DFT results

Task: estimate the DFT (r2SCAN) result for hexagonal Ag3Ca3AsP2 [P-62m, no. 189].
Answer: nearest neighbours (Ag–P) 2.67 Å, nearest neighbours (Ag–As) 2.79 Å and nearest neighbours (Ca–As) 2.95 Å

Task: estimate the DFT (r2SCAN) result for monoclinic PaPrBa2O6 [P21/c, no. 14].
Answer: distance to the next valence band 0.00 eV

Task: estimate the hybrid DFT (HSE06) result for La2RuGe2 [C2/m].
Answer: calculated band gap 0.00 eV

Task: estimate the hybrid DFT (HSE06) result for MnP3O9 [Cc].
Answer: sizes of the largest moments within atomic spheres (Mn) 3.35 μB

Task: estimate the DFT (r2SCAN) result for tetragonal SnRh5P [P4/mmm, no. 123].
Answer: mean interband ε2 from 800 to 2500 nm 50

Q: What does r²SCAN+rVV10 shifted to the HSE06 gap give for monoclinic C12H14N4O2 [P21/c, no. 14]?
A: The onset of direct absorption at 1 per μm is 4.20 eV, the calculated onset above band gap is 0.08 eV, the onset of direct absorption at 10 per μm is 4.21 eV, the direct absorption at 589 nm is 0.00 per μm and the efficiency of an ideal solar cell 0.5 μm thick by direct absorption is 0.0 %.

Task: estimate the r²SCAN shifted to the HSE06 gap result for RbKF6 [C2/m].
Answer: electronic permittivity 4.76, onset of direct absorption at 1 per μm 2.77 eV, calculated onset above band gap 0.00 eV, onset of direct absorption at 10 per μm 2.77 eV, direct absorption at 589 nm 0.00 per μm and efficiency of an ideal solar cell 0.5 μm thick by direct absorption 7.6 %

Q: What does hybrid DFT (HSE06) give for Cs2AgAuH6 [I4/mmm]?
A: The calculated least direct gap is 3.47 eV, the calculated band gap with spin-orbit coupling is 3.27 eV and the calculated least direct gap with spin-orbit coupling is 3.49 eV.